First-principles data

Interstitial N in wurtzite-stannite Cu₂CdSiS₄ was studied in r2SCAN, against HSE06's band edges, where its acceptor ionization energy ΔEA from the valence band edge equals 1.71 eV and its trap depth of the deepest defect level, relative to the nearest band edge equals 0.62 eV.
Within DD-r2SCANH with spin-orbit coupling, Ba2 I1 P1 in #166 is found to have a calculated bandgap energy of 2.47 eV.
stannite Cu₂ZnSiTe₄ in #121 was studied in HSE06, where its heat of formation equals -0.31 eV/atom.
Cu3 O19 Ta7 in #176 was studied in r²SCAN, where its CB to CB+1 separation ΔE at the CBM k-point equals 0.44 eV, its minimum splitting between the top two valence bands near the VBM equals 0.00 eV, its mh* along the lightest direction equals 3.10 m₀, its hole effective mass in the heaviest direction equals 8.07 m₀, its depth of the highest opposite-spin valence state below the valence band maximum equals 0.00 eV and its splitting between the top two valence bands at the VBM equals 0.00 eV.
Au1 La3 O1(221) in #221 was studied in r2SCAN+rVV10, where its γ_surf equals 0.92 J/m².
Within r²SCAN, the neutral O vacancy in doubly ordered perovskite NaYNiWO₆ (μ_O at the O-rich limit) is found to have a defect formation enthalpy ΔHf of 5.23 eV.
MgZn2Te3 in Cc was studied in r2SCAN+rVV10, where its atomic volume equals 29.8 A^3/atom.
Mn3Co4Al in I4/mmm was studied in r²SCAN, where its mean energy for a set of vacant lattice sites equals 2.01 eV.
Within r²SCAN, Co16 Ge7 Hf6(100) in #225 is found to have a γ_surf of 2.15 J/m².
Ag1 Co1 Sc2 Sn2(101̄3) in #156 was studied in r2SCAN+rVV10, where its γ_surf equals 1.41 J/m².
The (110) surface of Y3Ga5O12 in Ia-3d was studied in r²SCAN, where its γ_surf equals 1.98 J/m².
S1 Sb2 Se2 in #62 was studied in r2SCAN+D4, where its atomic volume equals 27.5 A^3/atom.
The neutral Ag vacancy in Ag1 Rb2 Se4 V1 in #70 (μ_Ag at the Ag-rich limit) was studied in r2SCAN+rVV10, where its defect formation enthalpy ΔHf equals 1.23 eV.
Within r2SCAN+rVV10, against HSE06's band edges, Rh replacing Ni in CdI2-type nickel dioxide is found to have a donor depth below Ec of 1.69 eV, an acceptor ionization energy ΔEA from the valence band edge of 1.69 eV, a trap depth of the deepest defect level, relative to the nearest band edge of 0.79 eV, a defect PL peak position of 1.62 eV and a classical energy barrier to non-radiative capture at the defect of 8.94 eV.
Within the study of a defect in DD-RSH-CAM (with r2SCAN+rVV10's lattice and size correction), interstitial H in ordered Hg₀.₂₅Zn₀.₇₅Te in #31 is found to have a DD-RSH-CAM acceptor transition level of the defect relative to the valence band maximum of 1.12 eV, a deepest defect level from the nearest band edge (DD-RSH-CAM) of 0.96 eV, a DD-RSH-CAM donor level of Hi below the conduction band minimum of 0.96 eV and a H⁺ interstitial formation energy for EF at the top of the valence band (DD-RSH-CAM, chemical potential set by H₂ gas) of 1.15 eV.
Within HSE06+D3, ordered W₀.₈₇₅Mo₀.₁₂₅S₂ in #187 is found to have a density ρ of 7.84 g/cm^3 and a signed distance to the hull of all other phases (positive above) of -1 meV atom⁻¹.
Within GGA-PBEsol, Hf3 N4 Zr2 in #12 is found to have an atomic volume of 12.8 A^3/atom.
Within r²SCAN, Mn3 O7 Zn1 in #148 is found to have an incompressibility of 118 GPa.
Within an optimally tuned hybrid (PBE-based, with a spin-orbit correction), GeS2 in I-42d is found to have a calculated direct–fundamental bandgap difference (optimally tuned hybrid functional) of 0.13 eV.
Within r2SCAN+rVV10, Al1 O3 Sb1(101̄0) in #160 is found to have a γ_surf of 1.17 J/m².
Within derived from HSE06, and from the study of self-trapping (r2SCAN+rVV10, with the carrier's self-interaction removed), with any spin-orbit correction, MgSO4·H2O in C2/c is found to have a calculated band gap (including any spin-orbit correction) minus the self-trapped hole level depth of 5.42 eV.
Within r²SCAN, C1 Rh3 Sm1 in #221 is found to have a density ρ of 10.71 g/cm^3, a signed distance to the hull of all other phases (positive above) of 0 meV atom⁻¹ and a DOS at the Fermi level of 0.12 per eV per atom.
Within PBEsol+U+V, Ca1 Co1 O8 P2 Sr1 in #2 (element: Co) is found to have a mean linear-response U of 7.67 eV, a metal–ligand Hubbard ⟨V⟩ (LR) of 0.93 eV and a PBEsol+U+V d-orbital weight at the VBM of 3 %.
As measured, Bi2Ti4O11 (monoclinic, C2/c) has an optical gap of 3.24 eV (powder, UV-Vis diffuse reflectance). Within an optimally tuned hybrid with spin-orbit coupling, β-bismuth tetratitanate is found to have a calculated bandgap energy of 3.52 eV.